According to r2SCAN+rVV10, GeH3AsO6 in P1 has a density of 4.24 g/cm³ and an energy above competing phases of 24 meV/atom. According to PBEsol+U+V, chromium antimonate in I4<sub>1</sub>md, tetragonal (element: Cr) has a mean U by linear response of 6.70 eV, a mean V to the ligands by linear response of 1.19 eV and a d share of the valence-band top by PBEsol+U+V of 13 %. At the PBE level, MoV<sub>2</sub>Ti in Fm-3m, cubic shows a density of 6.91 g/cm³, a cohesive energy of 5.60 eV/atom and a states at Fermi level of 1.91 per eV per atom. At the r2SCAN level, AgCs<sub>2</sub>F<sub>5</sub> in P4/mmm, tetragonal shows a density of 4.31 g/cm³, an energy above competing phases of 176 meV/atom, a cohesive energy of 3.09 eV/atom and a states at Fermi level of 0.69 per eV per atom.